Simulation summary

orthorhombic O8SiTiZr2 in Imm2 by DFT-PBEsol → harmonic average of the effective mass of holes over crystal directions 1.761 m0
triclinic ordered Ba0.5Ca0.5Se0.5S0.5 in P1 by DFT-PBEsol → harmonic average of the effective mass of holes over crystal directions 0.478 m0, G_VRH 28.46 GPa, E_Hill 71.41 GPa, highest Gamma-point phonon wavenumber of the calculated cell 221.1 cm⁻¹, alloy formation enthalpy from the R-3m parent compounds BaCaS2 and BaCaSe2 6.854 meV/atom, Voigt-Reuss-Hill Poisson ratio ν_VRH 0.254
rhombohedral potassium tin bromide KSnBr3 in R3c by DFT-r2SCAN → harmonic average of the effective mass of holes over crystal directions 0.497 m0, G_VRH 2.53 GPa, E_Hill 6.76 GPa, C11 11.74 GPa, C12 7.39 GPa, C13 4.97 GPa
rhombohedral lithium copper hafnium bromide LiCuHfBr6 in R3 by optB88-vdW → harmonic average of the effective mass of holes over crystal directions 1.802 m0